Simulation summary

At the HSE06 level, H interstitial defect in amorphous InGaZnO4 (mean over 8 sites with 2 In around the site) (remark: a learned potential made the glass; not checked against measurements; in r2SCAN it would probably ionise first at some sites) shows a lowest barrier for a single H hop between metal atoms, charge state -1 of 0.82 eV.
According to transition-state theory on r2SCAN+rVV10, butyltrihydroxysilane adsorbed on amorphous Si3N4 with surface densities of 4.3 NH2 and 4.3 NH per nm² (1.16 nm² cell, gas at 10 Pa) (remark: not checked against measurements; one patch of a glass that a learned potential made; the slab has a lower form) has a log10 of the fractional coverage of physisorbed or chemisorbed intact molecules in equilibrium with the gas at 250 °C, not counting reactions of -2.9.
According to LDA, Al,F-codoped polar orthorhombic Hf0.5Zr0.5O2 (Pca2₁) with Al on 3.12% of cation sites and F on 1.56% of anion sites (stress-free, one quasi-random Zr16Hf15AlO63F cell, lowest unconstrained path found for polarization reversal in 32 formula units) (remark: not checked against measurements) has a polarisation switching barrier of 42.0 meV per formula unit.
At the B2GP-PLYP-D3(BJ)//ωB97X-D3(BJ) level, the gas-phase dissociative ionization e⁻ + acac → CH3C(O)CHCO + CH3⁺ + 2 e⁻ (parent molecule: the neutral radical of the acetylacetonato ligand) (remark: not checked against measurements) shows a thermochemical threshold at 0 K of 10.83 eV.
According to HSE06 on r2SCAN+rVV10 geometries, cubic zinc-blende AlN with 41.7% of the cations substituted by Cr (stress-free, one quasi-random Al28Cr20N48 cell) (remark: not checked against measurements; a structure wasn't relaxed in its final electronic state; an electronic state is unsure; a structure has almost no gap, so the k-mesh may be too coarse) has an energy above the wurtzite phase of 33.5 meV per formula unit.
At the HSE06 level, an O atom (bonded to 2 Si at 1.61 to 1.63 Å with an angle of 144°; 5.6 Å into the amorphous SiO2 from the interface) in a stack of layer of SiO2 on top of Si3N4 (remark: one small model of the interface) shows an oxygen partial atomic charge (IAO scheme, ground state) of -0.93 e.
At the r2SCAN-D4//PBE0-D3(BJ) level, the gas-phase reaction B(nBu)Cl2 → BHCl2 + C4H8 (C4H8: 1-butene) (remark: not checked against measurements) shows a molar enthalpy of reaction, Δ_rH_m, at 298 K of 139.3 kJ/mol.
At the r²SCAN level, an O vacancy (charge +1; the missing O was bonded to 1 Ga and 2 Zn; nearest metals Ga at 1.9 Å, Zn at 2.3 Å, Zn at 2.5 Å, Ga at 3.3 Å and Ga at 3.5 Å) in amorphous GaZnO_x (Ga/Zn = 5/1) (remark: not checked against measurements; a learned potential made the glass; this form is never the stable one in HSE06) shows an In, Ga and H hyperfine-induced ESR width (SD of the full spectrum about its centre) of 97.6 mT, an rms width of the whole ESR spectrum from In, Ga and H hyperfine coupling with the dominant nucleus omitted of 4.2 mT and a spin participation ratio (as a fraction of a cell of about 170 atoms) of 0.026.